Calculated properties

Crystal  Symmetry  Theory  Result  measured
LuZr2TaPbC3  P63mc  DFT-r2SCAN  crystallographic density D$_{x}$ 10.41 g/cm³; E$_{compound}$ − E$_{competing}$ phases 28 meV atom⁻¹; cohesive energy (E$_{coh}$) 6.97 eV atom⁻¹; DOS at E$_{F}$ 0.27 per eV per atom  -
Mg2Zr3N5  I4/mmm  DFT-PBEsol  crystallographic density D$_{x}$ 5.76 g/cm³; E$_{compound}$ − E$_{competing}$ phases 21 meV atom⁻¹; DOS at E$_{F}$ 0.13 per eV per atom  -
TaHf$_{6}$ScGe$_{16}$  C2  DFT-PBEsol  crystallographic density D$_{x}$ 9.86 g/cm³; E$_{compound}$ − E$_{competing}$ phases 19 meV atom⁻¹; DOS at E$_{F}$ 0.27 per eV per atom  -
Ni$_{2}$Y$_{3}$Si$_{2}$I  P6$_{3}$/mmc  DFT-r2SCAN  crystallographic density D$_{x}$ 5.49 g/cm³; E$_{compound}$ − E$_{competing}$ phases -16 meV atom⁻¹; cohesive energy (E$_{coh}$) 5.01 eV atom⁻¹; DOS at E$_{F}$ 0.45 per eV per atom  -
ZnNb$_{6}$C$_{3}$Sb$_{2}$  Cmcm  DFT-r2SCAN  crystallographic density D$_{x}$ 8.10 g/cm³; E$_{compound}$ − E$_{competing}$ phases 38 meV atom⁻¹; cohesive energy (E$_{coh}$) 6.16 eV atom⁻¹; DOS at E$_{F}$ 0.37 per eV per atom  -
Mg$_{2}$SrN$_{2}$  P-3m1  r2SCAN+rVV10  crystallographic density D$_{x}$ 3.83 g/cm³; E$_{compound}$ − E$_{competing}$ phases -42 meV atom⁻¹; cohesive energy (E$_{coh}$) 3.96 eV atom⁻¹  -
Ca$_{2}$BaB$_{12}$O$_{21}$  Pm  DFT-r2SCAN  crystallographic density D$_{x}$ 3.77 g/cm³; cohesive energy (E$_{coh}$) 6.69 eV atom⁻¹  -
aluminum titanate  C2/m  DFT-r2SCAN  crystallographic density D$_{x}$ 3.40 g/cm³; E$_{compound}$ − E$_{competing}$ phases 38 meV atom⁻¹; cohesive energy (E$_{coh}$) 6.54 eV atom⁻¹  Al2TiO5 (Cmcm): density 3.73 g/cm³ (298 K)
yttrium carbodiimide  C2/m  DFT-r2SCAN  crystallographic density D$_{x}$ 3.53 g/cm³; E$_{compound}$ − E$_{competing}$ phases -216 meV atom⁻¹; cohesive energy (E$_{coh}$) 6.37 eV atom⁻¹  -
Ni2Ga3  P-3m1  DFT-r2SCAN  crystallographic density D$_{x}$ 7.98 g/cm³; E$_{compound}$ − E$_{competing}$ phases -36 meV atom⁻¹; cohesive energy (E$_{coh}$) 3.99 eV atom⁻¹; DOS at E$_{F}$ 0.26 per eV per atom  -
SnPdCa$_{3}$O$_{6}$  C2/c  r2SCAN+rVV10  crystallographic density D$_{x}$ 5.06 g/cm³; E$_{compound}$ − E$_{competing}$ phases 112 meV atom⁻¹; cohesive energy (E$_{coh}$) 5.28 eV atom⁻¹  -
Zr$_{15}$Pd$_{2}$Mg$_{31}$O$_{64}$  P1  DFT-r2SCAN  crystallographic density D$_{x}$ 3.88 g/cm³  -
ReUB$_{4}$  Pmmm  DFT-r2SCAN  crystallographic density D$_{x}$ 11.90 g/cm³; E$_{compound}$ − E$_{competing}$ phases 290 meV atom⁻¹; cohesive energy (E$_{coh}$) 6.58 eV atom⁻¹; DOS at E$_{F}$ 0.34 per eV per atom  -
BiRh$_{2}$Mg  P4/nmm  DFT-PBEsol  crystallographic density D$_{x}$ 9.35 g/cm³; E$_{compound}$ − E$_{competing}$ phases 247 meV atom⁻¹; DOS at E$_{F}$ 0.72 per eV per atom  -
ottemannite tin sesquisulfide  -  r2SCAN+rVV10  crystallographic density D$_{x}$ 4.67 g/cm³; E$_{compound}$ − E$_{competing}$ phases -1 meV atom⁻¹; cohesive energy (E$_{coh}$) 3.76 eV atom⁻¹  density 4.806 g/cm³ (ottemannite, calculated from X-ray cell)
BeAgNaSiS$_{4}$  I-4  DFT-r2SCAN  crystallographic density D$_{x}$ 3.14 g/cm³; cohesive energy (E$_{coh}$) 3.94 eV atom⁻¹  -
orthorhombic yttrium orthoferrite  Pnma  r2SCAN+U  crystallographic density D$_{x}$ 5.67 g/cm³; E$_{compound}$ − E$_{competing}$ phases -12 meV atom⁻¹  density 5.667 g/cm³ (perovskite, from unit-cell volume)
Ti7In2B12  R-3m  DFT-r2SCAN  crystallographic density D$_{x}$ 5.36 g/cm³; E$_{compound}$ − E$_{competing}$ phases 26 meV atom⁻¹; cohesive energy (E$_{coh}$) 6.30 eV atom⁻¹; DOS at E$_{F}$ 0.22 per eV per atom  -
CuInAs2O4BrF  P-1  r2SCAN+rVV10  crystallographic density D$_{x}$ 4.92 g/cm³; E$_{compound}$ − E$_{competing}$ phases 25 meV atom⁻¹; cohesive energy (E$_{coh}$) 4.07 eV atom⁻¹  -
ReNa$_{2}$O$_{4}$  Fd-3m  DFT-r2SCAN  crystallographic density D$_{x}$ 5.25 g/cm³; E$_{compound}$ − E$_{competing}$ phases 78 meV atom⁻¹; cohesive energy (E$_{coh}$) 4.86 eV atom⁻¹; DOS at E$_{F}$ 0.55 per eV per atom  -
ZrScGe$_{2}$  I4$_{1}$md  r2SCAN+rVV10  crystallographic density D$_{x}$ 6.23 g/cm³; E$_{compound}$ − E$_{competing}$ phases 11 meV atom⁻¹; cohesive energy (E$_{coh}$) 5.48 eV atom⁻¹; DOS at E$_{F}$ 0.36 per eV per atom  -
PtSi15O32  C2/m  r2SCAN0  crystallographic density D$_{x}$ 5.00 g/cm³; E$_{compound}$ − E$_{competing}$ phases 147 meV atom⁻¹  -
SiTeSe  Cc  r2SCAN+rVV10  crystallographic density D$_{x}$ 4.40 g/cm³; E$_{compound}$ − E$_{competing}$ phases 20 meV atom⁻¹; cohesive energy (E$_{coh}$) 3.61 eV atom⁻¹  -
MnGa6  P21/m  DFT-r2SCAN  crystallographic density D$_{x}$ 6.41 g/cm³; E$_{compound}$ − E$_{competing}$ phases 104 meV atom⁻¹; cohesive energy (E$_{coh}$) 2.89 eV atom⁻¹; DOS at E$_{F}$ 0.38 per eV per atom  -